With r2SCAN, we obtain for RuRh2Al3 [P4/mmm, #123] a mean net atomic charge of Ru from Bader analysis of -2.33 e, a mean net atomic charge of Rh from Bader analysis of -1.97 e and a mean net atomic charge of Al from Bader analysis of 2.09 e.

Calculations on MgHgSnS4 [Imma, #74] with r2SCAN yield a mean net atomic charge of Mg from Bader analysis of 1.70 e, a mean net atomic charge of Hg from Bader analysis of 0.63 e, a mean net atomic charge of Sn from Bader analysis of 1.70 e and a mean net atomic charge of S from Bader analysis of -1.01 e.

With r2SCAN, we obtain for IrPtZn4Si2 [P-6m2, #187] a mean net atomic charge of Ir from Bader analysis of -2.09 e, a mean net atomic charge of Pt from Bader analysis of -1.97 e, a mean net atomic charge of Zn from Bader analysis of 0.50 e and a mean net atomic charge of Si from Bader analysis of 1.04 e.

With r2SCAN, we obtain for TiSn(PO4)2 [P21/m, #11] a mean net atomic charge of Ti from Bader analysis of 2.39 e, a mean net atomic charge of Sn from Bader analysis of 1.57 e, a mean net atomic charge of P from Bader analysis of 3.87 e and a mean net atomic charge of O from Bader analysis of -1.46 e.